Pt3Se10SnZr (No. 156) was studied in vdW-DF-C09 (remark: doubtful: it includes the strain energy of another functional's geometry), where its formation energy equals -0.5 eV/atom.

Within r²SCAN, Ag2CuAlTe4 (I-4) is found to have a formation energy of -0.2 eV/atom.

Within r²SCAN, CuPPt5 (No. 123) is found to have a formation energy of -0.3 eV/atom.

Within LDA, LiCrTe2 (P-3m1) (remark: doubtful: it includes the strain energy of another functional's geometry) is found to have a formation energy of -0.4 eV/atom.

Within GGA-PBEsol, AlPt2Ti (No. 225) is found to have a formation energy of -0.9 eV/atom.

Hg2Pb3SnTe6 (No. 156) was studied in PET-OMat-S (machine-learned potential), where its formation energy equals -0.2 eV/atom.

SnCd3S4 (Pm) was studied in PET-OMat-S (machine-learned potential), where its formation energy equals -0.5 eV/atom.

Within r²SCAN, Bi2Li3Lu (No. 164) is found to have a formation energy of -0.8 eV/atom.

La2NaS4Tl (No. 10) was studied in HSE, where its formation energy equals -1.8 eV/atom.

Within HSE06+D3(BJ), BN2Sb (No. 11) (remark: doubtful: it includes the strain energy of another functional's geometry) is found to have a formation energy of 0.5 eV/atom.

Within LAK, AgTe4W2 (No. 156) (remark: doubtful: it includes the strain energy of another functional's geometry) is found to have a formation energy of 0.2 eV/atom.

Within r²SCAN, Hf3C2N (P-3m1) is found to have a formation energy of -1.5 eV/atom.

Within r2SCAN+rVV10, AlCoIrTi (No. 93) (remark: doubtful: it includes the strain energy of another functional's geometry) is found to have a formation energy of -0.8 eV/atom.

TaNb2SiC4 (P3m1) (P3m1 order with 10% unlike pairs) was studied in SevenNet-l3i5 (machine-learned potential), where its formation energy equals 0.0 eV/atom.

BiGeLiTe3 (No. 156) was studied in RPA@r2SCAN, where its formation energy equals -0.4 eV/atom.

Sc5Bi4Te (Immm) was studied in r²SCAN, where its formation energy equals -1.0 eV/atom.